Calculated properties

Calculations on an As-on-S substitution (site 4 of 7) in ordered InSe0.125S0.875 [Pm] (1-in-14 replacement) with DFT-LDA yield a computed largest energy gap near the Fermi level of 0.591 eV and a computed energy gap between occupied and unoccupied states of 0.000 eV.
Calculations on a neutral Ta-on-Nb antisite in Ta2NbW3 [Cmmm] (36 atoms per supercell) with HSE06 hybrid DFT yield a DOS near E_F (about ±0.4 eV) of 0.633 states/eV per atom.
Calculations on Ta5Fe [C2/m] with r2SCAN meta-GGA yield a magnetization M of 0.07 μB per atom.
Calculations on NaBaSrO6I [F-43m] with r2SCAN meta-GGA (remark: doubtful) yield a harmonic average of the effective mass of holes over crystal directions of 1.552 m₀.
Calculations on LaPtGe3 [P2/m] with PET-MAD-S 1.6 (machine-learned potential) yield an atomic volume of 21.1 Å³ per atom.
With r2SCAN meta-GGA, we obtain for a (11-20)-oriented LiMgH3 surface [R-3] (film thickness 9.9 Å) an IP of 5.58 eV.
Calculations on a (100)-oriented Cu3In surface [I4/mmm] (film thickness 9.5 Å) with HSE06 hybrid DFT yield a DOS near E_F (about ±0.2 eV) of 0.261 states/eV per atom.
With r2SCAN meta-GGA, we obtain for a (110)-oriented MgTaIr2 surface [P4/mmm] (film thickness 6.3 Å) a surface energy σ of 2.30 J/m2.
With MS-PBEl, we obtain for a (101)-oriented NbPd2Al3 surface [P4/mmm] (film thickness 11.3 Å) (remark: doubtful) a DOS near E_F (about ±0.2 eV) of 0.436 states/eV per atom.
Calculations on a Sb-on-Zn substitution in MgCd2ZnTe4 [Pm] (1-in-4 replacement) with DFT-LDA (remark: doubtful: it includes the strain energy of another functional's geometry) yield a substitution energy of 1.98 eV.
With SevenNet-l3i5 (machine-learned potential), we obtain for In4GaAs4Sb [Imm2] (remark: without LO-TO splitting) a highest Γ-point phonon frequency of 218 cm⁻¹.
Calculations on BaPdIn [C2/m] with TM (remark: doubtful: it includes the strain energy of another functional's geometry) yield an E_form of -0.54 eV/atom.